First-principles data

Crystal & System & Theory & Remark & Infrared intensity I$_{⊥}$ (per cell, field perpendicular to the surface plane) [km/mol] \\
\hline
hydroxylated (-111)-oriented monoclinic ZrO$_{2}$ surface with 4.5 × 10¹⁴ bridging OH/cm² & band of the Zr-O stretch of O bonded to Hf and Zr (mixed with the symmetric Hf-O stretch of O bonded to Hf and Zr; the higher in wavenumber of 2 such; one mode per cell) at the reacting site after the step O-H* + O-HfCl3* → (O)2HfCl2* + HCl (earlier: HfCl4 binds at O-H and loses Cl as HCl), lateral cell size 1.3 nm² & PBEsol & not checked against measurements; the product may have lower forms & 140 \\
pristine Al(111) slab & band of the Al-Cl stretch of Cl bonded to Al and Mo (mixed with the motion of the slab's own bonds; the lower in wavenumber of 2 such; 2 modes per cell) at the reacting site after the step MoCl4* → MoCl3* + Cl* (earlier: MoCl5 dissociates at its bond to Cl), lateral cell size 1.1 nm² & rev-vdW-DF2 & not checked against measurements; the product may have lower forms & 3.2 \\